DFT results

At the DD-PBE0 on HSE06 geometries level, the (Ga_Zr–N_O) defect complex in baddeleyite (zirconium oxide) (charge +3, spin 1/2, on the O site with 3 Zr at a mean 2.09 Å, about C1 symmetry, nucleus: Zr with 7 O at 2.03 to 2.43 Å, 3.44 Å from the atom with the most spin) shows an e²qQ/h (⁹¹Zr) of -44.2 MHz and a Voronoi spin population of the atom of 0.005 electrons.